Calculated properties

monoclinic hafnium oxide in No. 14, Sn on the Hf site complexed with Ti on the Hf site, charge -1, spin 1/2, about C1 symmetry, nucleus: O with 3 Hf at 2.11 to 2.22 Å and 1 Ti at 2.19 Å, 2.19 Å from the atom with the most spin by r2SCAN on HSE06 geometries (remark: the sign means little, as η is near 1) => ¹⁷O quadrupole coupling constant 0.66 MHz